Computed values

| Compound | System | Method | Remark | Migration barrier of the pair of substitutional Zr and a vacancy on Cu sites (along [-101]) [eV] | Migration barrier of the pair of substitutional Zr and a vacancy on Cu sites (along [1-21]) [eV] |
|---|---|---|---|---|---|
| zirconium interfacial diffusion at the coincidence-lattice interface of Cu(111) against Ru(0001) | matched at 13:12 surface cells, rotated by 16.1°, Ru strained by -2.7% and -2.7% | r2SCAN meta-GGA | this method missed its lab check; an idealized interface | 1.10 | 1.10 |